transition-state theory on r2SCAN+rVV10 (no better than guessing on published processes) predicts that the initial uptake of methoxo(methyl)bis(methylcyclopentadienyl)hafnium after the inhibitor acetylacetone (enol) (100 Pa; a layer with a one-molecule gap in each cell wherever it stays) on pair of bare W(110) and, as its reference, amorphous SiO$_2$ with 4.1 OH/nm² (10 Pa precursor partial pressure) (remark: this method missed its lab check on sticking probabilities; first steps on ideal surfaces, not a film's selectivity; one patch of a glass that a learned potential made; the limits are for a further step that takes 1 s or no time; the reference surface relaxed to a lower form; the slab has a lower form; this approach missed its lab check on selectivity; uptake on W(110) may be too low) has a lower estimate of log10 of the relative uptake rate, W(110) vs. SiO$_2$, at T = 250 °C of -14.0, a lower estimate of log10 of the relative uptake rate, W(110) vs. SiO$_2$, at T = 350 °C of -14.0, an upper limit of log10 of the uptake rate on W(110) over that on SiO$_2$ at 250 °C of 0.8 and an upper limit of log10 of the uptake rate on W(110) over that on SiO$_2$ at 350 °C of -0.9.